Calculated properties

When gaseous ZrClBr3 (name: tribromochlorozirconium) is calculated with binary-encounter-Bethe (BEB) theory on G0W0 levels//ωB97X-D3(BJ) (remark: not checked against measurements), the 12 eV total electron ionisation (EI) cross-section is 0.396 Å², the 15 eV total electron ionisation (EI) cross-section is 3.82 Å², the 20 eV total electron ionisation (EI) cross-section is 9.11 Å², the 30 eV total electron ionisation (EI) cross-section is 15.3 Å², the 50 eV total electron ionisation (EI) cross-section is 19.6 Å² and the 70 eV total electron ionisation (EI) cross-section is 19.9 Å².
We ran r²SCAN+rVV10 on rev-vdW-DF2 geometries on an ordered monolayer of the alkyne C8H6 (R-C≡CH → RCC* + ½ H2, R = phenyl) on bare Ag(111) surface (3.97 molecules/nm², 2 per cell) (remark: not checked against measurements) and found that its energy change per molecule on reaction of the gas with the uncoated surface (negative if energy is released) is -0.59 eV and its bare-surface work function Φ_0 is 4.55 eV.
We ran rev-vdW-DF2 on CH2CH(CH2)NH* → CH2CH(CH2)N* + H* on the Al-terminated NiAl(100) surface (remark: this method missed its lab check) and found that its reaction barrier measured from the adsorbed reactant is 1.72 eV.
We ran hybrid DFT (HSE06) on Co on Ti's site in rutile TiO2 in P42/mnm (charge +2, spin 3/2, about Cs symmetry, nucleus: O with 3 Ti at 1.91 to 2.01 Å, 4.36 Å from the atom with the most spin, mean of 2 alike) (remark: a lower, rearranged state exists) and found that its oxygen-17 hyperfine interaction tensor eigenvalue closest to zero is -0.10 MHz, its oxygen-17 hyperfine interaction tensor eigenvalue with the middle absolute value is -0.15 MHz, its largest-magnitude principal value of the ¹⁷O hyperfine tensor is -3.19 MHz and its core-polarization contribution to the ¹⁷O isotropic hyperfine coupling constant is 0.75 MHz.
We ran hybrid DFT (HSE06) on a substitutional Zn impurity at the Al site paired with a substitutional Zn impurity at the Al site in corundum (aluminium oxide) (lowest-energy configuration for each charge state) (remark: the supercell may bias an open shell's anisotropy; not checked against measurements) and found that its lowest principal elastic dipole moment at charge 0 (positive sign: defect expands the lattice) is 11.5 eV, its median of the three elastic dipole tensor eigenvalues for the defect with charge 0 (positive when the crystal tends to expand) is 17.9 eV and its largest principal value of the elastic dipole tensor in charge state 0 (positive for lattice expansion) is 19.9 eV.
We ran DFT (r2SCAN) on an O atom (bonded to 2 Ga and 1 Zn; 3.62 Å from the defect) at an O vacancy holding one H (charge -1; as H on metal; the missing O was bonded to 2 Ga and 2 Zn; nearest metals Ga at 1.8 Å, Zn at 2.2 Å, Ga at 2.4 Å, Zn at 3.3 Å and Ga at 3.6 Å) in amorphous In-Ga-Zn oxide (In:Ga:Zn = 1:3:2) (remark: such values missed their lab check; a learned potential made the glass; metals trap two of the electrons, and in HSE06 such forms are almost never as stable as charge +1) and found that its C_Q (e²qQ/h) of ¹⁷O is 4.41 MHz and its asymmetry parameter of the nuclear quadrupole interaction is 0.15.
We ran r²SCAN+rVV10 on CO on the clean zb-ZnS(110) surface (adsorbed without dissociation, 0.82/nm²) and found that its closest bonding distance of adsorbate C to surface Zn is 2.18 Å and its largest-magnitude change in C-O bond length on adsorption (signed) is -0.004 Å.
We ran r²SCAN with HSE06 band edges on a substitutional Er impurity at the In site in InAl3As4 in P-43m (ordered alloy, at the chemical-potential limit that minimizes the defect formation energy, μ_Er = -2.74 eV and μ_In = 0 eV referenced to the elements) (remark: the guest's 4f shell is frozen; not checked against measurements) and found that its formation energy E_f of the defect with charge 0 for a Fermi level at the top of the valence band is 1.90 eV and its energy of defect formation with the Fermi level at the gap centre is 1.90 eV.